Formula, Space group, Theory, Magnetic moment [μB per atom]
Ti3MoRh, Cmcm, r2SCAN, 0.00